Calculated properties

optB86b-vdW gives an AbC–AbbA-stacked parallel van der Waals heterobilayer of GaSe-type AlSe on SnS2 (anion positions in capital letters, lowest plane first, strained to remove the lattice mismatch) (remark: not checked against measurements; sensitive to the choice of valence shells) an interlayer spacing d (between the facing atomic planes) of 3.072 Å. optB86b-vdW predicts that a bilayer of MoSiGeN4 (N-Si-N-Mo-N-Ge-N from the bottom) on MoSi2N4 in AbBcBbA BcCaCcB stacking (anion positions in capital letters, lowest plane first, strained to remove the lattice mismatch) (remark: not checked against measurements) has an interlayer spacing d (between the facing atomic planes) of 2.983 Å, an out-of-plane potential difference (top minus bottom, in vacuum) of -417.5 mV, an interlayer shear mode (SM) frequency for rigid layers of 17.4 cm^-1 and an interlayer breathing mode of rigid layers of 31.6 cm^-1.